- the gas-phase reaction GaI3 + H2S → GaI2(SH) + HI: PBE0-D3(BJ) (remark: not checked against measurements) ΔH_rxn at 298 K 35.2 kJ mol⁻¹, entropy of reaction, ΔS_rxn (T = 298 K, P = 1 bar) 9 J/(mol K)
- N_O defect in a-In-Ga-Zn-O with a cation ratio of In:Ga:Zn = 1:4:1, O site originally coordinated by three Ga atoms at 1.83, 1.92 and 2.15 Å: DD-PBE0 (remark: a learned potential made the glass; not checked against measurements, and a related check on crystals missed; one site in one model; includes a lasting rearrangement of the glass) (+/-) level's depth below the conduction band minimum 1.56 eV, (+/-) level relative to the valence band maximum 2.57 eV
- interstitial C near the interface of SiO₂ on the polar faces of 4H-SiC, 0.7 Å into the 4H-SiC from interface 2, the C face, (000-1), of 4H-SiC against SiO2, bonded to 1 C + 3 Si at charge +2, bonded to 1 C + 1 H + 2 Si at charge -2: r2SCAN (remark: one site in one model; the same calculation in HSE06 missed its lab check) effective correlation energy U_eff at charge state +1 0.69 eV
- Br-precovered (8.8 atoms/nm²), Si-terminated C54-TiSi₂(111) with adsorbed TiBr₄, in-plane cell area 1.36 nm²: RPBE//rev-vdW-DF2 (remark: the same calculation in rev-vdW-DF2 missed its lab check on clean surfaces; the surface itself rearranges; it may split as it lands; the layer has a lower arrangement that the search missed; the search may have missed a lower arrangement of the layer; may include a further rebuilding of the surface; the layer is metastable) ΔE_ads (negative for stable adsorption) 0.27 eV
- the aqueous equilibrium [HfCl(H2O)7]³⁺ + Cl⁻ ⇌ [HfCl2(H2O)5]²⁺ + 2 H2O: ωB97M-V/SMD//B3LYP-D4 with 12 explicit outer waters (remark: this method missed its lab check; the method's mean absolute error on like measurements is 1.8 log units) log10 of the complex formation constant at 25 °C 0.6, ΔrG° at 25 °C -3.6 kJ mol⁻¹
- the reaction Si2H6* → 2 SiH3* on Mo(110) precovered with 8.9 Cl per nm², 1.12 nm² cell: rev-vdW-DF2 (remark: this method missed its lab check on clean surfaces' barriers; an adsorbed state may be short-lived; the layer rearranges into a higher form than its reference, and a lower one may exist; only an estimate, as no saddle converged) forward activation barrier from the adsorbed reactant 1.32 eV
- amorphous Ga₂O₃ (a-Ga₂O₃), O atom (neighbours Ga at 1.84 Å (which has 4 O), Ga at 1.89 Å (4 O), Ga at 2.01 Å (6 O)), pristine structure from quench run 3: HSE06 ΔSCF on r²SCAN geometries (remark: not checked against measurements; a learned potential made the glass) EB(O 1s) − ⟨EB(O 1s, defect-free film)⟩ -0.57 eV
- amorphous InGaZnO4 (cooled at 3 K/ps), In atom (bonded to 6 O; 2.85 Å from the defect) at interstitial H (charge -1; as a hydroxyl; nearest metals Ga at 2.3 Å, Ga at 2.5 Å, In at 2.7 Å, In at 2.9 Å and Ga at 2.9 Å): r2SCAN (remark: such values missed their lab check, which had only other elements; a learned potential made the glass; it may ionize in a larger cell; metals trap two of the electrons, and in HSE06 such forms are almost never as stable as charge +1; includes a lasting rearrangement of the glass; the sign means little, as η is near 1) ¹¹⁵In quadrupole coupling C_Q (eQV_zz/h) 212 MHz, ηQ 0.99
- chlorine in fcc copper at the (111)/(1̄1̄5)[11̄0] asymmetric tilt boundary (Σ = 9), one impurity atom per 1.00 nm²: RPBE (remark: only its sign in r2SCAN was checked against measurements) solute-induced change in the work of separation per solute atom in the Rice-Wang model, lowest-energy site on either fracture surface (negative = embrittling) -3.13 eV
- wurtzite GaN(0001) capacitor with short-circuited Pd(111) electrodes, 8 cation planes thick, fcc Pd strained to fit the film, abrupt single-domain model, at the interface that the polarization points away from: r²SCAN+rVV10 (remark: not checked against measurements) height of the first electrode layer above the film's outermost cations 2.62 angstrom, corrugation of the electrode plane nearest the film 0.22 angstrom, total Bader charge in the interface-side half of the electrode slab 1.95 e/nm², average atoms-in-molecules (AIM) charge q(N) of the film's outermost nitrogen -1.40 e, maximum vertical offset Δz of the film's N from its outermost cations (positive toward the electrode) 0.59 angstrom
- an O vacancy in amorphous In-Zn oxide (In:Zn = 1:1), 162-atom sample no. 6: HSE06 + transition-state theory with r²SCAN prefactors (remark: a learned potential made the glass; not checked against measurements) activation energy of the defect's diffusivity at charge +2, 100 to 400 °C 1.19 eV, log10 of the frequency factor D0 for diffusion in cm²/s, charge +2, 100–400 °C -2.6
- SiI₃CH₂CHCH₂* → CH₂CHCH₂* + SiI₃* on Si-terminated RhSi(011) (MnP-type, b < a < c): harmonic transition-state theory on optB88-vdW//rev-vdW-DF2 (remark: the same calculation in rev-vdW-DF2 missed its lab check on barriers; a reactant or product has no intact minimum) log10 of the forward rate coefficient in s⁻¹ at 200 °C 4.4, log10 of the forward rate coefficient in s⁻¹ at 300 °C 6.1, log10 of the forward rate coefficient in s⁻¹ at 400 °C 7.3, log10 of the reaction probability per gas-surface collision at 300 °C -0.5
- amorphous Al₂O₃ with 7.2 OH/nm², reaction O-H* + MoO2Cl2 → O-MoO2Cl* + HCl at a full inhibitor layer of isopropanol (bound by iPrOH + OH* → C3H7O* + H2O; 3.6 per nm²), less one molecule per cell,, at a gas pressure of 10 Pa, in a 1.11 nm² simulation cell: transition-state theory on rev-vdW-DF2//r²SCAN+rVV10 (remark: not checked against measurements; one patch of a glass that a learned potential made; the slab has a lower form; with estimated vibrations) log10(r_net / s⁻¹) per site at 250 °C, competing reactions neglected -0.7, log10(r_net / s⁻¹) per site at 400 °C, competing reactions neglected -0.8, log10(r_net / s⁻¹) per site at 550 °C, competing reactions neglected -0.8
- aqueous conversion of [Ti(C2H5NO2)(OH)3(H2O)2]⁺ (distorted octahedral, singlet, ligand bound by 1 carboxyl O, protonated at amine N) to [Ti(C2H4NO2)(OH)2(H2O)2]⁺ (octahedral, singlet, ligand bound by 1 amine N and 1 carboxyl O), balanced by liquid water; ligand, in any protonation state: glycinate: PBE0-D3(BJ)/SMD//B3LYP-D4 with no outer waters (remark: not checked against measurements) change in standard Gibbs free energy at 25 °C 4.6 kJ mol⁻¹
- hexagonal TaB₂ (P6/mmm), H interstitial migration, ∥ [001], direction of lowest diffusivity, no quantum tunneling: r²SCAN + harmonic transition-state theory (remark: not checked against measurements; the real crystal is probably full of vacancies, unlike this ideal one; most of the impurity would be trapped at vacancies, so a measured diffusivity would be lower) common logarithm of the diffusion constant in m² s⁻¹ at 100 °C -21.7, common logarithm of the diffusion constant in m² s⁻¹ at 400 °C -14.5, common logarithm of the diffusion constant in m² s⁻¹ at 800 °C -11.3, effective activation energy of diffusivity, −kB d(ln D)/d(1/T), at 400 °C 1.18 eV, base-10 logarithm of the Arrhenius prefactor for diffusion in m²/s at 400 °C -5.7
- (101)-oriented α-cristobalite SiO₂ with a single-silanol surface concentration of 4.9 × 10¹⁴ cm⁻², C atom (in C4H11O2Si; bonded to 3 H and C) of the adsorbed product of the step O-Si(nPr)(OMe)2* + H2O → O-Si(nPr)(OH)(OMe)* + MeOH (earlier: Si(nPr)(OMe)3 binds at O-H and loses OMe as MeOH), adsorbate coverage of 0.61 per nm²: r²SCAN ΔSCF on r²SCAN+rVV10 geometries (remark: its lab check passed, but had no case like this; the product may have lower forms) C 1s core-level binding energy (CLBE, from the surface's pre-adsorption vacuum level, aligned to one measured peak) 290.08 eV
- fluorinated monoclinic ZrO2(-111), with 18.0 F per nm², ligand transfer F* + Hacac → acac* + HF, which hands acac to a top Zr atom (originally bonded to 5 F and 3 O), 1.33 nm² cell: r²SCAN+rVV10 (remark: the starting site has a lower form; the surface is metastable, as it has a lower form) q_Bader(Zr, reacting atom) at the TS 2.81 e, q_Bader(F, reacting atom) at the TS -0.73 e, q_Bader(H, reacting atom) at the TS 0.76 e
- Pca2₁ Hf₀.₅Zr₀.₅O₂ with 6.25% Si on the cation sites, epitaxial constraint: polar phase (001), biaxial strain -1%, orientation of lowest energy for this phase, 1 SQS, Hf₁₅Zr₁₅Si₂O₆₄: LDA (remark: not checked against measurements) min(apc, bpc, cpc) 4.929 angstrom, intermediate pseudocubic lattice parameter 5.002 angstrom, longest pseudocubic axis 5.174 angstrom
- clean (0001) surface of ruthenium, reaction RuO4 → RuO3* + O* at a full inhibitor layer of methanethiol (bound by MeSH → CH3S* + ½ H2; 6.3 per nm²), less one molecule per cell,, A = 1.57 nm² per cell: rev-vdW-DF2//r²SCAN+rVV10 (remark: not checked against measurements; from a constrained structure, not a true saddle; the inhibitors move aside, over an unknown barrier) ΔE‡ relative to the separated reactants -3.22 eV, ETS(inhibited) − ETS(uninhibited), each at its best site 1.32 eV
- the reaction Ti(N(CH3)2)2* → Ti(N(CH3)2)* + N(CH3)2* on Si-terminated TiSi(210) (axes b < c < a): harmonic transition-state theory on optB88-vdW//rev-vdW-DF2 (remark: the same calculation in rev-vdW-DF2 missed its lab check on barriers; the saddle has no imaginary mode on a rigid slab) log10 of the forward rate coefficient in s⁻¹ at 200 °C 2.5, log10 of the forward rate coefficient in s⁻¹ at 300 °C 4.5, log10 of the forward rate coefficient in s⁻¹ at 400 °C 5.9, log10(k_rev/s⁻¹) at 300 °C, per site at unit coverages 13.1
- the gas-phase dissociative ionization e⁻ + BMe2(NMe2) → BMe(NMe2) + CH3⁺ + 2 e⁻: CCSD(T)//ωB97X-D3(BJ) (remark: not checked against measurements) thermodynamic threshold energy at 0 K 14.13 eV
- cubic NbC (Fm3̄m), Co diffusion via vacancies, on the C sublattice, in a pair with one C vacancy: r2SCAN net Bader charge of the Co atom in the transition state -0.93 e, local magnetic moment on Co in the transition state 0.0 Bohr magnetons, defect relaxation volume in the saddle-point configuration 11.1 Å^3, closest Co-C contact in the saddle-point configuration 1.96 angstrom, closest Co-Nb contact in the saddle-point configuration 2.30 angstrom
- Cl at the Σ11 (113) symmetric tilt boundary about [11̄0] in fcc Ir, substitutional (Ir replaced), solute loading 8.16 atoms per nm²: LAK + Landauer transport (remark: the same calculation in r2SCAN missed its lab check on pure metals' clean boundaries; the solute changed the boundary's structure; the solute may have parted the grains; may not be converged) change in specific resistance relative to the clean grain boundary 1.01 fΩ m², RA 1.31 fΩ m², mean reflection coefficient for electrons 72.4 %, Landauer G/A 0.5537 ×10¹⁵ S/m²
- gaseous AuCl(N2)⁻, doublet, in loosely held pieces, anion of: chloro(dinitrogen)gold: ωB97X-D3(BJ) zero-point energy 0.182 eV
- a free-standing (211) film of 5 cation layers cut from antipolar orthorhombic (Pbca) HfO2, indexed on a 10.0 × 5.2 × 5.0 Å cell, at +1.5% biaxial strain, bare: r²SCAN+rVV10 (remark: not checked against measurements) ⟨dM–O⟩ for surface μ_2-O 1.99 angstrom, average q_Bader of surface O bound to 2 cations -1.26 e, ⟨dM–O⟩ for surface μ_3-O 2.17 angstrom, average q_Bader of surface O bound to 3 cations -1.34 e, ⟨dM–O⟩ for surface μ_4-O 2.19 angstrom, average q_Bader of surface O bound to 4 cations -1.34 e
- amorphous In-Ga-Zn oxide (In:Ga:Zn = 1:1:2), Ga atom (bonded to 4 O; 3.59 Å from the defect) at an O vacancy holding one H (charge -1; as H on metal; the missing O was bonded to 1 In and 2 Zn; nearest metals Zn at 1.9 Å, Zn at 2.3 Å, Zn at 2.9 Å, In at 2.9 Å and Zn at 3.3 Å): r2SCAN (remark: such values missed their lab check; a learned potential made the glass; it may ionize in a larger cell; metals trap two of the electrons, and in HSE06 such forms are almost never as stable as charge +1; includes a lasting rearrangement of the glass) ⁷¹Ga QCC (C_Q) -12.2 MHz, ηQ 0.73
- pristine NiAl(110), reaction [C6H6N]* + Hf(NMe2)4 → NMe2* + [C6H6N]Hf(NMe2)3 (Hf(NMe2)4 = tetrakis(dimethylamido)hafnium) at a full inhibitor layer of aniline (bound by aniline → C6H6N* + ½ H2; 4.3 per nm²), less one molecule per cell,, at a gas pressure of 10 Pa, in a 0.92 nm² simulation cell: transition-state theory on r²SCAN+rVV10 (remark: not checked against measurements; crowded by its periodic images; from a constrained structure, not a true saddle; with estimated vibrations) log10(r_net / s⁻¹) per site at 150 °C, competing reactions neglected -23.1, log10(r_net / s⁻¹) per site at 250 °C, competing reactions neglected -20.0, log10(r_net / s⁻¹) per site at 350 °C, competing reactions neglected -17.9
- substitutional Mn on Si sites at the (011) twin boundary of MnP-type NiSi, most stable solute configuration, Γ = 1/0.66 atoms/nm²: r2SCAN shortest Mn-Ni distance from the solute 2.43 angstrom, shortest Mn-Si distance from the solute 2.65 angstrom, Bader charge of the manganese solute 0.80 e, local magnetic moment of the Mn solute from Hirshfeld analysis 3.96 Bohr magnetons, atomic volume of the Mn solute (Voronoi) 13.8 Å^3
- Cl in place of one Ta atom 3.3 Å below the N-terminated ε-TaN(10-11) surface: rev-vdW-DF2 height of Cl relative to the top atomic plane of the clean surface -2.65 angstrom, off-center displacement of Cl 0.78 angstrom, closest chlorine–tantalum contact distance 2.28 angstrom, closest chlorine–nitrogen contact distance 2.41 angstrom, atoms-in-molecules (AIM) charge of chlorine -0.51 e, Δr_max (host atoms) 0.33 angstrom
- Rh(111) with an adatom, reaction Rh* + 2 HCl(g) + 2 PMe3(g) → RhCl2(PMe3)2(g) + H2(g) at the added Rh atom (originally bonded to 3 Rh), 1.55 nm² cell: rev-vdW-DF2//r²SCAN+rVV10 (remark: not checked against measurements; its electronic state is in doubt; r2SCAN+rVV10's magnetism here may be an artefact) overall reaction energy per atom removed -2.97 eV
- gaseous mmp, name: 1-methoxy-2-methyl-2-propoxyl radical: ωB97X-D3(BJ) zero-point energy 4.260 eV
- Ge(100)-(2×1), with one OH and one H on each dimer, and every OH on the same side of the row, gain peak (mostly the N-C stretch of CH3 bonded to N; the higher in wavenumber of 2 such) in the infrared difference spectrum (after less before, reacting groups only, field normal to the surface, 20 cm-1 line width) of the step O-H* + Hf(NEtMe)4 → O-Hf(NEtMe)3* + HNEtMe, 1.3 nm² cell: r²SCAN+rVV10 (remark: not checked against measurements; this method's intensities are noisy on Si and Ge, and weak ones by twofold or more; the product may have lower forms) IR intensity gain per cell, expressed as a single line of equal peak height 23 km/mol